DFT results

Formula, Space group, System, Functional, Remark, Formation energy [eV per atom], experimental value
ScRu4Sn6, I-42m, -, PET-OMAD-S (machine-learned potential), -, -0.28, -
Hf2Zr3Se4Te6, Cm, "2D form, number of layers: 1", r²SCAN, doubtful: it includes the strain energy of another functional's geometry, -1.22, -
Hf3CoGa3, C2/m, -, BEEF-vdW, doubtful: it includes the strain energy of another functional's geometry, -0.45, -
TaMoS2Se2, Pmc2_1, -, r²SCAN+D3(BJ), -, -1.00, -
Hf2TaSe6, R-3, "2D form, number of layers: 1", rVV10, -, -0.96, -
CaNiRuGe2, I-4m2, -, PBEsol, -, -0.56, -
Ca2SnS2O2, Pbam, -, GAM, doubtful: it includes the strain energy of another functional's geometry, -1.49, -
ZrPd2Si2, Cmc2_1, -, rev-vdW-DF2, doubtful: it includes the strain energy of another functional's geometry, -0.73, -
RuRhAl2, Fm-3m, -, LDA, doubtful: it includes the strain energy of another functional's geometry, -0.91, -
MgPb3S3Se, Cm, -, r²SCAN, -, -0.88, -
Be6Hg2MgZn3Te12, Cm, -, HSE06, -, -0.46, -
NaAcPo2, R-3m, -, HSE06, -, -1.39, -
BaSr4Ca, P4/mmm, -, PET-MAD-S 1.6 (machine-learned potential), -, 0.01, -
In2TeSe, P-3m1, -, MACE-MPA-0+D3(BJ) (machine-learned potential), -, -0.37, -
chalcopyrite CuInSe2, I-42d, -, HSE06, -, -0.60, formation enthalpy = -200 kJ/mol
In3GaAl4As8, Pm, -, PET-MAD-S 1.6 (machine-learned potential), -, -0.49, -